amorphous InGaZnO4 of low density (4.75 g/cm³), H atom (neighbours Ga at 1.61 Å (which has 3 O), In at 2.21 Å (5 O); nearest O at 2.68 and 2.79 Å) at interstitial H (charge -1; as H on metal; nearest metals Ga at 1.6 Å, In at 2.2 Å, Zn at 3.5 Å, Zn at 3.8 Å and In at 4.0 Å)
functional: DFT-r2SCAN
remark: such values missed their lab check, which had only other elements; a learned potential made the glass; usually not the lowest form at this charge
nuclear quadrupole coupling constant C_Q of ²H: 0.059 MHz
quadrupolar asymmetry parameter ηQ: 0.36